Calculated properties

- RuRhAl4 (Cmmm): BEEF-vdW calculated electronic band gap 0.00 eV
- TiHfN (C2/m), neutral Ti_Hf, supercell size: 36 atoms, reference: pure elements: DFT (r2SCAN) defect formation enthalpy ΔHf 0.01 eV
- Ag2ZnGeS4 (Pmn21): DFT (PBEsol) (remark: without LO-TO splitting) highest phonon wavenumber at q = 0 (without LO–TO splitting) 384 cm⁻¹
- Sn₃Pt₂MgSr₂ (Cm), Bi_Sn (site 3 of 3), substituted fraction x = 1/12: HSE12s N(E) within ~0.4 eV of EF 0.333 states/eV per atom